DFT results

Crystal	Case	Method	Remark	Result
bare Al(111)	ordered monolayer of the thiol C11H24S (R-SH → RS* + ½ H2, R = undecyl)	BEEF-vdW on rev-vdW-DF2 geometries	not checked against measurements; a thicker slab binds a little more weakly; a small difference, which magnifies errors	grafting energy per additional molecule between grafting densities of 3.63 and 4.15 nm⁻² (negative = favourable) -1.0 eV; grafting energy per additional molecule between grafting densities of 4.15 and 4.84 nm⁻² (negative = favourable) -0.6 eV
bare tetragonal SrTiO3(001), TiO2-ended	ordered monolayer of the phosphonic acid C10H6F17O3P (R-PO(OH)2 → RPO3H* + H*, R = 1H,1H,2H,2H-perfluorodecyl, H* on a surface anion)	optB88-vdW on rev-vdW-DF2 geometries	not checked against measurements; a small difference, which magnifies errors	grafting energy per additional molecule between grafting densities of 1.65 and 2.20 nm⁻² (negative = favourable) -3.6 eV; grafting energy per additional molecule between grafting densities of 2.20 and 3.30 nm⁻² (negative = favourable) -4.7 eV
bare rutile SnO2(110)	ordered monolayer of the phosphonic acid C2H7O3P (R-PO(OH)2 → RPO3H* + H*, R = ethyl, H* on a surface anion)	rev-vdW-DF2	not checked against measurements; sensitive to the slab's thickness; a small difference, which magnifies errors; at one density or more, a proton has passed between the heads, so the equation gives their average form; at one density or more, protons moved, so the layer isn't quite the equation's product	grafting energy per additional molecule between grafting densities of 2.33 and 3.11 nm⁻² (negative = favourable) -1.9 eV
bare monoclinic ZrO$_2$(001) substrate	ordered monolayer of the alcohol C10H5F17O (R-OH → RO* + H*, R = 1H,1H,2H,2H-perfluorodecyl, H* on a surface anion)	r2SCAN+rVV10 on rev-vdW-DF2 geometries	not checked against measurements; the surface may rebuild to a lower form; a small difference, which magnifies errors	grafting energy per additional molecule between grafting densities of 2.48 and 3.73 nm⁻² (negative = favourable) -2.5 eV